crystal; space group; case; method; remark; result
CrAl4; -; (101) film, about 12 Å thick ({215} on the underlying tetragonal axes), with Au for the outermost Al; PBEsol; doubtful; spin polarisation near the Fermi level -9.70 %
Sc12CuIn3; P4/mmm; cadmium dopant on an indium site (site 1 of 2), 1 in 6; r2SCAN; doubtful: the average over energy may be far from the value at the Fermi level itself, and can even change the other way; spin polarisation near the Fermi level 42.62 %
FeZn2 (110) surface; I4/mmm; 3.6 Å film; r2SCAN; doubtful; spin polarisation near the Fermi level -7.30 %
CoPd3; P4/mmm; (110) surface, 3.8 Å film; HSE06; doubtful; spin polarisation near the Fermi level -50.45 %
CaNi2Zn3; P6/mmm; Fe substituting for Ni, 1 in 12; HSE06; -; "spin polarisation near the Fermi level -0.15 %; net spin moment of the cell 2.654 μB; largest spin moment on one atom 3.030 μB"
MnFePt4Ga2; P4/mmm; osmium dopant on an iron site, 1 in 4; r2SCAN; -; "spin polarisation near the Fermi level -19.78 %; largest spin moment on one atom 4.093 μB"
YbRu2Si2; -; (100) slab, about 8 Å thick, with Fe for the outermost Ru; PBEsol; -; "spin polarisation near the Fermi level -45.07 %; largest spin moment on one atom 1.940 μB"
CrRuIrGa; F-43m; (110) surface, 4.2 Å film; BEEF-vdW; not the ground state; "spin polarisation near the Fermi level 25.26 %; largest spin moment on one atom 0.675 μB"